Calculated properties

Al2ScCON (R-3m), (10-14) surface
functional: r2SCAN
surface energy γ: 1.79 J/m^2

Al2Cs2Sb2O7 (P-3m1), (0001) surface
functional: r2SCAN
surface energy γ: 0.13 J/m^2

Zr3Te4 (Cmmm), (010) surface
functional: r2SCAN
surface energy γ: 0.21 J/m^2

CoTmO3 (Pnma), (3 0 1) surface, spin polarisation off
functional: r2SCAN+U
remark: may be polar
surface energy γ: 2.10 J/m^2

Al8Cr4Tb (I4/mmm), (1 0 0) surface
functional: r2SCAN
surface energy γ: 1.50 J/m^2

cubic ZrO2, (1 1 1) surface
functional: r2SCAN
surface energy γ: 1.06 J/m^2
measured: ZrO2 (amorphous): mean surface energy 0.7 J/m² (surface enthalpy, derived from calorimetric data)

Ir3MnY2 (P6_3/mmc), (10-13) surface
functional: r2SCAN
surface energy γ: 1.88 J/m^2

Sc2Sb (P4/nmm), (0 0 1) surface
functional: r2SCAN
surface energy γ: 0.84 J/m^2

Sn3BaS4 (P2_1/m), (1 0 -1) surface
functional: r2SCAN+rVV10
surface energy γ: 0.42 J/m^2

HgGeS (P2_1/m), (1 0 -1) surface
functional: r2SCAN+rVV10
surface energy γ: 0.27 J/m^2

NaCl, (2 1 0) surface
functional: r2SCAN+rVV10
surface energy γ: 0.40 J/m^2
measured: NaCl (Fm-3m): surface energy 0.3 J/m² (in air, splitting)

FeSiB (C2/m), (1 1 -2) surface
functional: r2SCAN
surface energy γ: 1.99 J/m^2

BeRe2 (I4/mcm), (3 2 1) surface
functional: r2SCAN
surface energy γ: 3.89 J/m^2

Al2CTe (I-42d), (1 1 0) surface
functional: r2SCAN+rVV10
surface energy γ: 1.31 J/m^2

Al10MgO16 (R3m), (10-11) surface
functional: r2SCAN
remark: may be polar
surface energy γ: 1.75 J/m^2

Al2CaSe2S2 (Ama2), (1 0 0) surface
functional: r2SCAN
surface energy γ: 0.37 J/m^2